| formula | space group | system | functional | remark | result |
|---|---|---|---|---|---|
| MgMn2P2O8F2 | P-1 | neutral missing Mn atom (v_Mn) (site 2 of 2), 30-atom host supercell | rMS-RPBEl | - | net magnetic moment of the simulation cell (spin only) 3 μ_B; max. atomic spin moment ms 3.635 μ_B |
| LuNi4Cd | F-43m | neutral antisite Ni on the Cd sublattice (Ni_Cd), 24-atom host supercell, chemical potentials taken from the elemental phases | r²SCAN | - | defect formation enthalpy ΔHf 0.91 eV |
| Pb8S3Se3Te2 | Pm | neutral missing Se atom (v_Se) (site 1 of 3), 32-atom host supercell | r2SCAN+rVV10 | - | net magnetic moment of the simulation cell (spin only) 0.000 μ_B; max. atomic spin moment ms 0.000 μ_B |
| TaRuCuPt3 | R3m | - | HSE03 | doubtful: it includes the strain energy of another functional's geometry | mixing energy relative to TaRuCu4 and TaRuPt4 in the F-43m structure -49.65 meV/atom |